DFT results

[r2SCAN+D3(BJ)] Mg2CdZnS4 (R3m): average ε_∞ = 6.334, orientationally averaged refractive index in the long-wavelength limit = 2.517